Computed values

Calculations on the BaIrGa₂ (101̄0) surface (P6₃/mmc) (3.7-Å-thick slab) with r2SCAN+D3(BJ)-ATM+SOC yield a density of states within about 0.2 eV of the Fermi level of 0.729 states/eV per atom.
Calculations on Sc2Ag3Ga2 (Cmmm) with HISS yield a density of states within about 0.2 eV of the Fermi level of 0.438 states/eV per atom.
Calculations on a sheet of Ni5GeS2 (I4/mmm) (1 layer) with DFT-LDA yield a density of states within about 0.2 eV of the Fermi level of 0.628 states/eV per atom.
With r2SCAN-L, we obtain for V₅Ge (Cmmm) a density of states within about 0.2 eV of the Fermi level of 0.896 states/eV per atom.
Calculations on the YNb₂Ru₃ (110) surface (P4/mmm) (4.4-Å-thick slab) with HSE yield a density of states within about 0.2 eV of the Fermi level of 0.534 states/eV per atom.
Calculations on a sheet of Ta2Pt3S2Se8 (C2/m) (2 layers) with r2SCAN+D3(BJ) yield a density of states within about 0.2 eV of the Fermi level of 0.239 states/eV per atom.
Calculations on the MgPdF₄ (010) surface (Cmmm) (10.0-Å-thick slab) with GGA-PBEsol yield a density of states within about 0.2 eV of the Fermi level of 0.757 states/eV per atom.
Calculations on the (001) surface of UMn4P2 (P42/mnm) (7.1 Å film) with r²SCAN (remark: doubtful) yield a density of states within about 0.2 eV of the Fermi level of 0.966 states/eV per atom, a spin polarisation near the Fermi level of -18.33 % and a largest spin moment on one atom of 3.260 μB.
Calculations on the (10-10) surface of LuIrSn (P-62m) (12.9 Å film) with HSE (remark: doubtful) yield a density of states within about 0.2 eV of the Fermi level of 0.487 states/eV per atom.
With r2SCAN+SOC, we obtain for the La₂IrPd (110) surface (P4/mmm) (5.0-Å-thick slab) (remark: doubtful) a density of states within about 0.2 eV of the Fermi level of 0.573 states/eV per atom.
Calculations on the Y₂Al₃Si₂ (100) surface (C2/m) (14.9-Å-thick slab) with GGA-PBEsol yield a density of states within about 0.2 eV of the Fermi level of 0.460 states/eV per atom.
With r2SCAN+SOC, we obtain for the LaPtAlSi₂ (100) surface (I4mm) (13.0-Å-thick slab) a density of states within about 0.2 eV of the Fermi level of 0.301 states/eV per atom.
With r²SCAN, we obtain for the (11-20) surface of MoRhCo2 (P3m1) (4.0 Å film) a density of states within about 0.2 eV of the Fermi level of 0.813 states/eV per atom, a spin polarisation near the Fermi level of -28.81 % and a largest spin moment on one atom of 2.188 μB.
With GGA-PBEsol, we obtain for Y₅SnS₄ (I4/m) a density of states within about 0.2 eV of the Fermi level of 0.388 states/eV per atom, a shear modulus (Hill average) of 49.73 GPa, a Young's modulus (Hill average) of 125.5 GPa, an elastic constant C11 of 194.5 GPa, an elastic constant C12 of 49.27 GPa and an elastic constant C13 of 21.79 GPa.
Calculations on the (100) surface of WPt4Cu3 (I4/mmm) (3.9 Å film) with HSE yield a density of states within about 0.2 eV of the Fermi level of 0.532 states/eV per atom.
Calculations on the NiNbO₄ (001) surface (C2/m) (12.2-Å-thick slab) with r²SCAN yield a density of states within about 0.2 eV of the Fermi level of 0.128 states/eV per atom, a spin polarisation near the Fermi level of 93.25 % and a largest spin moment on one atom of 1.200 μB.